Calculated properties

dissociative ionization of gaseous TaH by electron impact to give Ta + H⁺ + 2 e⁻ by ωB97M-V//ωB97X-D3(BJ) (remark: not checked against measurements; a ground state's spin is unsure; an atom's spin-orbit lowering may be too small) -> 0 K thermochemical threshold energy 15.78 eV